Simulation summary

PET-MAD-S 1.6 (machine-learned potential) gives Al3GaAs4 in No. 38 a volume of 22.9 Å³ per atom.